Simulation summary

With DFT (PBEsol), we obtain for ZrSiO₄ (I4₁/amd) a formation energy per atom of -3.26 eV/atom. Experiment gives ZrSiO4 (I41/amd) a formation enthalpy of -2033.4 kJ/mol (zircon).

With TASK, we obtain for CoNi4Au3 (Cmmm) a net magnetization of 0.58 Bohr magnetons per atom.

Calculations on BaTaO3 (P63/mmc) with r2SCAN meta-GGA yield a N(E) within ~0.4 eV of EF of 0.193 states/eV per atom.

With DFT (PBEsol), we obtain for PbBa₄SeI₂ (P2/m) a mean atomic volume of 41.4 Å³ per atom.

With MS0, we obtain for Mg₆SSeTe₄ (P3m1) (remark: doubtful: it includes the strain energy of another functional's geometry) a formation energy per atom of -1.11 eV/atom.

Calculations on Ge₃Si₄ (C2/m) (fixed Pt₃Si₄ cell) with r2SCAN meta-GGA yield a N(E) within ~0.2 eV of EF of 0.367 states/eV per atom.

With HSE06 hybrid DFT, we obtain for BaMgCu2P2 (P-3m1) (-1.5% biaxial strain in the (10-10) plane) a N(E) within ~0.2 eV of EF of 0.025 states/eV per atom.

With rev-vdW-DF2, we obtain for GeBi2Sb2Te7 (P3m1) (remark: doubtful: the gap is so narrow that the bands may be inverted) a conduction-band effective mass of 0.11 m0.

With PET-OMat-S (machine-learned potential), we obtain for MnSe (P63/mmc) (remark: not the ground state) an elastic tensor component C44 of 25.64 GPa, a Poisson's ratio (Voigt–Reuss–Hill average) of 0.115, a polycrystalline longitudinal sound velocity of 3.314 km s⁻¹, a transverse sound velocity vt of the polycrystalline aggregate of 2.185 km s⁻¹ and a Debye temperature (elastic) of 266.4 K. Experiment gives MnSe (cubic, Fm-3m) a Debye temperature of 360 K.

With DFT-LDA, we obtain for SnH₇N₃O₃ (P2₁/c) a mean atomic volume of 9.8 Å³ per atom.

With r2SCAN meta-GGA, we obtain for BAl4N2P3 (I-4m2) a R at 589 nm of 24.04 %, an optical constant n at 589 nm of 2.894, an extinction coefficient at 589 nm of 0.275, an optical constant n at 193 nm of 2.584 and an extinction coefficient at 193 nm of 2.453.

Calculations on AlGaSe₃ (Cmc2₁) (under biaxial strain of -1.2% in the (010) plane) with r2SCAN+D3(BJ) yield a conduction-band effective mass of 0.38 m0.

With DFT (PBEsol), we obtain for Ga₂In₃SbAs₄ (Cm) a mean atomic volume of 27.0 Å³ per atom.

Calculations on tetragonal urea (CH₄N₂O) (at p = 3 GPa) with HSE06+D3 yield a volume change of -11.11 %.

With rev-vdW-DF2, we obtain for Sn₂CuO₃ (P4mm) (-1.5% strain applied along the [110] axis) a N(E) within ~0.4 eV of EF of 0.277 states/eV per atom, a strain energy Es of 2.056 meV atom⁻¹ and a uniaxial stress (+ tensile, − compressive) of -2.531 GPa.

Calculations on Mg3Hg4Se2Te5 (R3m) (at 6 GPa) with HSE06 hybrid DFT yield a mean atomic volume of 29.0 Å³ per atom.

Calculations on In₃Pd₂Gd (P6/mmm) with HSE06 hybrid DFT yield a net magnetization of 1.20 Bohr magnetons per atom.

With r2SCAN meta-GGA, we obtain for CdCs₂F₄ (I4/mmm) a Hill-averaged shear modulus GH of 14.90 GPa, a VRH-averaged elastic modulus E of 39.63 GPa, an elastic tensor component C11 of 73.82 GPa, an elastic tensor component C12 of 22.03 GPa, an elastic tensor component C13 of 23.48 GPa and an elastic tensor component C33 of 64.56 GPa.

Calculations on CrTi2HfN4 (Cmmm) with DFT (PBEsol) yield a mean atomic volume of 9.6 Å³ per atom.

Calculations on Tl₂CaSe₂O₈ (R3̄m) with SevenNet-0 (machine-learned potential) yield a lowest optical phonon frequency at Γ (imaginary shown as negative) of -53.21 cm-1.

Calculations on Cu₄Ag₅Ge₂Sb (P3m1) (fixed Ni₅Cu₄Ge₂Sb cell) with r2SCAN meta-GGA yield a theoretical bandgap of 0.00 eV.

Calculations on Ga₃Rh₄Zr (R3̄m) (under biaxial strain of -2% in the (0001) plane) with r2SCAN meta-GGA yield a lattice strain perpendicular to the (0001) planes of 2.401 %.

With HSE06+D3(BJ), we obtain for C₆H₉N₃S₂ (P2₁) (under biaxial strain of -3% in the (001) plane) (remark: doubtful: the cell isn't fully relaxed) a theoretical bandgap of 2.65 eV.

Calculations on Al₂Au₂Li₂Sr (R3̄m) with HSE06 hybrid DFT yield a lowest optical phonon frequency at Γ (imaginary shown as negative) of 32.97 cm-1.